| Crystal | Case | Method | Remark | Thermodynamic threshold energy at 0 K [eV] |
|---|---|---|---|---|
| the gas-phase dissociative ionization e⁻ + (CF3)2CHOH → CF3CHOH⁺ + CF3 + 2 e⁻ | parent molecule: hexafluoroisopropanol | ωB97M-V//ωB97X-D3(BJ) | - | 12.00 |
| reaction PO2F(g) + e⁻ → PO2⁻(g) + F(g) | - | r²SCAN-D4//ωB97X-D3(BJ) | not checked against measurements | 1.92 |